DFT results

r2SCAN+rVV10 predicts that tricarbonyl(1,3-cyclohexadiene)ruthenium adsorbed on a full inhibitor layer of trimethoxy(propyl)silane (bound by Si(nPr)(OMe)3 → SiC6H15O3* + ½ H2; 1.9 per nm²) on Ru (0001), bare (lateral cell area: 1.57 nm²) (remark: it binds more strongly between the inhibitors) has a shortest distance from the molecule's H to an inhibitor's H of 2.18 Å, a height of the precursor's Ru above the undisturbed layer's top heavy atom of 1.7 Å and a net Bader charge of the adsorbed molecule of -0.01 e.